DFT results

r2SCAN with HSE06 band edges gives substitutional vanadium on the Sm site in RbSmO2 (#166) (remark: further charges may be stable) a non-4f unpaired-electron count for net charge +2 of 0.00, a non-4f unpaired-electron count for net charge +1 of 1, a non-4f unpaired-electron count for net charge 0 of 2 and a non-4f unpaired-electron count for net charge -1 of 3.

r2SCAN with HSE06 band edges gives a Tm_Ta center in Ta9VO25 (#82) (site 8g at 0.12 0.68 1.0) a non-4f unpaired-electron count for net charge +1 of 1, a non-4f unpaired-electron count for net charge 0 of 0.00 and a non-4f unpaired-electron count for net charge -2 of 0.00.

r2SCAN with HSE06 band edges gives a Tm_Li center in Li5TaO5 (#12) (site 4i at 0.29 0 0.15) (remark: further charges may be stable) a non-4f unpaired-electron count for net charge +2 of 0.00, a non-4f unpaired-electron count for net charge +1 of 1 and a non-4f unpaired-electron count for net charge 0 of 0.00.

r2SCAN with HSE06 band edges predicts that an Er_i center in Er2HfS5 (#62) has a non-4f unpaired-electron count for net charge +3 of 0.00, a non-4f unpaired-electron count for net charge +2 of 1 and a non-4f unpaired-electron count for net charge +1 of 2.

r2SCAN with HSE06 band edges predicts that a Mg_Tb center in Tb2Ti2O5S2 (#139) (remark: further charges may be stable) has a non-4f unpaired-electron count for net charge 0 of 1 and a non-4f unpaired-electron count for net charge -1 of 0.00.

r2SCAN with HSE06 band edges predicts that a Tb_i center in Tb3Cu3Sb4 (#220) has a non-4f unpaired-electron count for net charge +3 of 2.

r2SCAN+rVV10 with HSE06 band edges predicts that Sm on Au's site in Sm3Au3Bi4 (I-43d) has a non-4f unpaired-electron count for net charge +2 of 0.00, a non-4f unpaired-electron count for net charge +1 of 1 and a non-4f unpaired-electron count for net charge 0 of 0.00.

r2SCAN with HSE06 band edges predicts that Nd on Ga's site in GaAl3N4 (P-43m) has a non-4f unpaired-electron count for net charge +1 of 1 and a non-4f unpaired-electron count for net charge 0 of 0.00.

r2SCAN with HSE06 band edges gives a Ho_Mg center in rutile MgF2 (remark: further charges may be stable) a non-4f unpaired-electron count for net charge +1 of 0.00 and a non-4f unpaired-electron count for net charge 0 of 1.

r2SCAN with HSE06 band edges predicts that a Pm_Ga center in GaAlN2 (#156) has a non-4f unpaired-electron count for net charge +1 of 1 and a non-4f unpaired-electron count for net charge 0 of 0.00.

r2SCAN with HSE06 band edges gives a Va_Dy center in cubic Dy2O3 (site 8a at 0 0 0) a non-4f unpaired-electron count for net charge -2 of 1 and a non-4f unpaired-electron count for net charge -3 of 0.00.

r2SCAN+rVV10 with HSE06 band edges gives a Ho_Mo center in MoO3-II a non-4f unpaired-electron count for net charge +3 of 2, a non-4f unpaired-electron count for net charge +2 of 1, a non-4f unpaired-electron count for net charge +1 of 0.00, a non-4f unpaired-electron count for net charge 0 of 1, a non-4f unpaired-electron count for net charge -1 of 0.00 and a non-4f unpaired-electron count for net charge -3 of 0.00.

r2SCAN with HSE06 band edges predicts that a Nd_Mg center in MgS (#160) (site 3a at 0 0 0.22) (remark: further charges may be stable) has a non-4f unpaired-electron count for net charge +1 of 0.00 and a non-4f unpaired-electron count for net charge 0 of 1.

r2SCAN with HSE06 band edges predicts that Pr on Ag's site in AgMgGaF6 (P-31c) (remark: further charges may be stable) has a non-4f unpaired-electron count for net charge +2 of 0.00 and a non-4f unpaired-electron count for net charge +1 of 1.

r2SCAN+rVV10 with HSE06 band edges gives a Pr_Ga center in Ga2TeSe2 (#109) a non-4f unpaired-electron count for net charge +2 of 0.00, a non-4f unpaired-electron count for net charge +1 of 1, a non-4f unpaired-electron count for net charge 0 of 0.00 and a non-4f unpaired-electron count for net charge -2 of 0.00.

r2SCAN+rVV10 with HSE06 band edges predicts that Nd on Pd's site in Pd(IO3)2 (Pbca) (remark: further charges may be stable) has a non-4f unpaired-electron count for net charge +1 of 0.00 and a non-4f unpaired-electron count for net charge 0 of 1.